{"compound": "tetragonal manganese titanium nitride (MnTi₄N₅)", "space_group": "#129", "method": "r2SCAN meta-GGA", "magnetic moment [μB per atom]": 0.00}